Calculated properties

monoclinic zirconium oxide (P2$_1$/c, #14), Os$_\text{Zr}$ center, charge +1, spin 3/2, about C1 symmetry, nucleus: Zr with 7 O at 2.04 to 2.25 Å, 3.22 Å from the atom with the most spin / HSE06 hybrid DFT (remark: hardly checked against measurements for such a metal; the isotropic part is numerically unsure by about 3 MHz; the isotropic part lacks core polarization) / isotropic ⁹¹Zr hyperfine coupling a -7.40 MHz
hafnium zirconate (Pc, #7), N$_\text{O}$–Ta$_\text{Hf}$, polar orthorhombic phase, Hf and Zr in alternate (001) planes, charge -1, spin 1/2, on the O site with 2 Hf and 2 Zr at a mean 2.19 Å, about C1 symmetry, nucleus: Zr with 6 O at 2.07 to 2.28 Å and 1 N at 2.09 Å, 3.42 Å from the atom with the most spin / PBEsol on HSE06 geometries (remark: hardly checked against measurements for such a metal; the isotropic part is numerically unsure by about 3 MHz; the isotropic part lacks core polarization) / isotropic ⁹¹Zr hyperfine coupling a -3.73 MHz